Computed values

Calculations on Ag4SiGeSe5S [Cm] with DFT (r2SCAN) yield a mean distance from Se to its nearest neighbour of 2.303 Å and a mean distance from S to its nearest neighbour of 2.261 Å.

With DFT (r2SCAN), we obtain for Ag2Hg2P2Se7S [P1] a mean distance from Se to its nearest neighbour of 2.227 Å.

Calculations on AgGaP2Se6 [C2] with r2SCAN+D3(BJ) yield a mean distance from Se to its nearest neighbour of 2.198 Å.

Calculations on Ba3SrHf2Se8 [C2] with DFT (r2SCAN) yield a mean distance from Se to its nearest neighbour of 2.513 Å.

Calculations on Cs2SrZn2Se4 [C2/m] with DFT (r2SCAN) yield a mean distance from Se to its nearest neighbour of 2.469 Å.

With r2SCAN+D3(BJ), we obtain for Y2In2Se5S [Cm] a mean distance from Se to its nearest neighbour of 2.647 Å and a mean distance from S to its nearest neighbour of 2.532 Å.

Calculations on SrSe3 [Pc] with DFT (r2SCAN) yield a mean distance from Se to its nearest neighbour of 2.380 Å.

Calculations on AsSe2S3F [P1] with rVV10 yield a mean distance from Se to its nearest neighbour of 2.265 Å.